MgO (space group Fm-3m), Os on Mg's site, charge +3, spin 3/2, about Oh symmetry, nucleus: Mg with 6 O at 2.03 to 2.18 Å, 3.06 Å from the atom with the most spin, mean of 12 alike / DD-PBE0 on HSE06 geometries (remark: the isotropic part lacks core polarization) / isotropic part of the ²⁵Mg hyperfine tensor -0.63 MHz / b(²⁵Mg) = (A∥ − a)/2 -0.18 MHz